Computed values

We ran HSE06 on monoclinic K2 Se1 Sn1 Te1 (P2_1/m) (+1.5% uniaxial strain along [010]) and found that its maximum distance from Se to its first-shell neighbors is 2.579 Å and its mean ε_trans is -0.311 %.

When orthorhombic O4 Ti1 V1 (Cmmm) is calculated with PBEsol, the DOS within ~0.4 eV of E_F is 0.455 states/eV per atom, the DOS spin polarization near E_F is 83.55 %, the max. atomic spin moment m_s is 0.917 μ_B and the total-energy difference E − E(ordered I41md) is 14.58 meV/atom.

We ran HSE12s on trigonal Al2 As1 B1 N2 (P3m1) and found that its average volume per atom is 11.5 Å^3/atom.

When Zr2Nb2Cr6CoNi (P2/m) is calculated with MACE-MPA-0 (machine-learned potential), the incompressibility is 191 GPa.

We ran HSE06 on tetragonal Ag2 Pd5 Te1 (I4mm) and found that its average volume per atom is 16.6 Å^3/atom.

We ran LDA on cubic Ge1 Ir1 Mn1 Mo1 (F-43m) and found that its DOS within ~0.2 eV of E_F is 0.379 states/eV per atom, its Fermi-surface average of v_F is 3.201 10⁵ m/s, its DOS spin polarization near E_F is 34.57 % and its max. atomic spin moment m_s is 2.569 μ_B.

We ran r2SCAN on orthorhombic Ag2 Al1 Te4 Zn1 (Aem2) and found that its calculated bandgap energy is 0.00 eV.

We ran PET-OMat-S (machine-learned potential) on Y4GaAlN6 (C2/m) and found that its min. optical phonon freq. at Γ (imag. as negative) is -145.9 1/cm.

We ran r2SCAN on rhombohedral Al3 Ga3 In1 Sb7 (R3m) and found that its unit-cell parameter a is 4.397 Å, its unit-cell parameter c is 75.36 Å, its calculated density is 4.963 g/cm³ and its ⟨d_NN⟩ is 2.675 Å.

We ran PBEsol on orthorhombic Ba1 Ir1 O4 Sr1 (Cmmm) (remark: doubtful: the cells may be in different spin or electronic states, so their differences needn't come from the stated change) and found that its DOS within ~0.4 eV of E_F is 0.452 states/eV per atom.

When orthorhombic Ba3 O5 Ru1 (Immm) is calculated with MACE-MPA-0 (machine-learned potential), the enthalpy of formation is -2.22 eV/atom.

When tetragonal O1 Pb2 Po1 (P4/nmm) is calculated with PBEsol, the calculated bandgap energy is 0.42 eV.

We ran PBEsol on CuAlTe2 (P42/m) and found that its stiffness matrix element C13 is 1.73 GPa, its stiffness matrix element C33 is 28.19 GPa, its stiffness matrix element C44 is 1.05 GPa and its ν_H is 0.323.

We ran PET-OMat-S (machine-learned potential) on BaPt4Ag (F-43m) and found that its polycrystalline longitudinal elastic wave velocity v_l is 3.235 km s⁻¹, its isotropic aggregate V_S is 1.270 km s⁻¹ and its Debye temperature Θ_D from the average sound velocity is 158.3 K.

We ran SevenNet-l3i5 (machine-learned potential) on Ge5STe4 (R-3m) (remark: without LO-TO splitting) and found that its highest optical phonon frequency at Γ is 201 1/cm.

When InAl3Se2Te4 (Imm2) (on the lattice of InSb3Se2Te4) is calculated with PBEsol, the calculated bandgap energy is 0.00 eV.